Calculated properties

RhSeI (No. 11) by rev-vdW-DF2 -> cell volume per atom 26 A^3/atom